Simulation summary

formula & system & theory & remark & result \\
\hline
gaseous Hf(NCO)4 & name: tetrakis(isocyanato)hafnium & ωB97X-D3(BJ) & - & Hirshfeld charge q(Hf) 0.98 e; Hirshfeld charge on each isocyanato ligand -0.24 e \\
gaseous HfF2Cl2⁻ & doublet, anion of: dichlorodifluorohafnium & ωB97X-D3(BJ) & - & Hirshfeld charge q(Hf) 0.42 e; net charge on each F atom from Hirshfeld population analysis -0.34 e; net charge on each Cl atom from Hirshfeld population analysis -0.37 e; Hf Hirshfeld spin population 0.88; Hirshfeld spin population per F atom 0.02; Hirshfeld spin population per Cl atom 0.04 \\
gaseous HfCl(OH)3 & name: chlorotrihydroxohafnium & ωB97X-D3(BJ) & - & Hirshfeld charge q(Hf) 0.83 e; Hirshfeld charge q(Cl) -0.25 e; charge on each hydroxyl ligand (Hirshfeld) -0.20 e \\
gaseous HfF3Cl⁻ & doublet, anion of: chlorotrifluorohafnium & ωB97X-D3(BJ) & - & Hirshfeld charge q(Hf) 0.44 e; net charge on each F atom from Hirshfeld population analysis -0.35 e; Hirshfeld charge q(Cl) -0.39 e; Hf Hirshfeld spin population 0.90; Hirshfeld spin population per F atom 0.02; Cl Hirshfeld spin population 0.04 \\
gaseous HfF4(PMe3) & name: tetrafluoro(trimethylphosphine)hafnium & ωB97X-D3(BJ) & - & Hirshfeld charge q(Hf) 0.83 e; net charge on each F atom from Hirshfeld population analysis -0.29 e; Hirshfeld charge on the trimethylphosphine ligand 0.34 e \\
gaseous Hf(OEt)3 & name: triethoxohafnium & ωB97X-D3(BJ) & - & Hirshfeld charge q(Hf) 0.64 e; Hirshfeld charge on each ethoxo ligand -0.21 e; Hf Hirshfeld spin population 0.94; Hirshfeld spin population on each ethoxo ligand 0.02 \\
gaseous Hf(iPr)Cl3 & name: trichloro(isopropyl)hafnium & ωB97X-D3(BJ) & - & Hirshfeld charge q(Hf) 0.66 e; Hirshfeld partial charge of the i-Pr group -0.10 e; net charge on each Cl atom from Hirshfeld population analysis -0.19 e \\
gaseous Hf(SiH3)(OMe)3⁻ & doublet, anion of: trimethoxo(silyl)hafnium & ωB97X-D3(BJ) & the ion is at best metastable & Hirshfeld charge q(Hf) 0.47 e; Hirshfeld (stockholder) charge q on the silyl ligand -0.49 e; min. Hirshfeld charge, single OCH3 ligand -0.35 e; highest sum of Hirshfeld atomic charges within one methoxide ligand -0.31 e; Hf Hirshfeld spin population 0.75; net spin on the silyl (SiH₃) ligand in the Hirshfeld scheme 0.14 \\